formula & case & theory & result \\
\hline
third transition state in the aqueous oxidation of the Si-Ge bond of SiH(OH)2-GeH3 (a cluster model of SiGe) by H2O2 with F⁻ & 3 further explicit waters, etchant at 1 mol/L, its parts already together, multistep oxidation; at this point: Ge-O forms, O-O breaks and 2 H transfers & B3LYP-D4/C-PCM & Si-Ge distance (bond to the leaving group) 4.282 Å; magnitude of the imaginary frequency 487 cm-1 \\
intermediate along the hydrolytic pathway breaking the Si-Ge bond of SiH(GeH₃)₂-GeH₃ (cluster model for SiGe) by water, aided by H₃PO₄, in aqueous medium & 3 further explicit waters, etchant at 1 mol/L, direct path with no adduct; at this point: with the bond broken and a new group on the center & B3LYP-D4/C-PCM & Si-Ge distance (bond to the leaving group) 5.011 Å; Si-O distance (new bond) 1.679 Å; angle between the new bond and the bond to the leaving group 59 degrees \\
TS2 (Si–Ge hydrolysis by H2O, SiGe model cluster Si(GeH₃)(OH)₂-GeH₃, aqueous phase) & 4 further explicit waters, in pure water, associative path; at this point: Si-Ge breaks and H transfer & B3LYP-D4/C-PCM & Si-Ge distance (bond to the leaving group) 3.299 Å; magnitude of the imaginary frequency 426 cm-1 \\
the first intermediate in the aqueous cleavage of the Si-Ge bond of SiH2(GeH3)-GeH3 (a cluster model of SiGe) by HF & 4 further explicit waters, etchant at 1 mol/L, associative path; at this point: adduct & B3LYP-D4/C-PCM & Si-Ge distance (bond to the leaving group) 2.544 Å; Si-F distance (new bond) 1.853 Å; angle between the new bond and the bond to the leaving group 178 degrees \\
first Si-Ge hydrolysis transition state (SiGe cluster model Si(GeH₃)(OH)₂-GeH₃, aqueous) & 6 further explicit waters, in pure water, associative path; at this point: Si-O forms & B3LYP-D4/C-PCM & Si-Ge distance (bond to the leaving group) 2.451 Å; magnitude of the imaginary frequency 104 cm-1; Si-O distance (forming bond) 2.276 Å; angle between the forming bond and the bond to the leaving group 179 degrees \\
second transition state in the aqueous oxidation of the Si-Ge bond of SiH3-GeH3 (a cluster model of SiGe) by H2O2 with HF & 3 further explicit waters, etchant at 1 mol/L, its parts already together, multistep oxidation; at this point: Ge-O forms, Si-Ge breaks, O-O breaks and 2 H transfers & B3LYP-D4/C-PCM & Si-Ge distance (bond to the leaving group) 2.495 Å; magnitude of the imaginary frequency 526 cm-1 \\
first TS of aqueous H₂O₂-mediated Si-Ge bond oxidation in the SiGe model cluster Si(GeH₃)(OH)₂-GeH₃ & 1 further explicit water, etchant at 1 mol/L, multistep oxidation; at this point: Si-O forms and 2 H transfers & B3LYP-D4/C-PCM & Si-Ge distance (bond to the leaving group) 2.485 Å; magnitude of the imaginary frequency 230 cm-1; Si-O distance (forming bond) 1.831 Å; angle between the forming bond and the bond to the leaving group 174 degrees \\
fourth transition state in the aqueous cleavage of the Si-Ge bond of Si(GeH3)(OH)2-GeH3 (a cluster model of SiGe) by HF with HCl & 3 further explicit waters, etchant at 1 mol/L, its parts already together, associative path; at this point: 2 H transfers & B3LYP-D4/C-PCM & Si-Ge distance (bond to the leaving group) 4.120 Å; magnitude of the imaginary frequency 812 cm-1 \\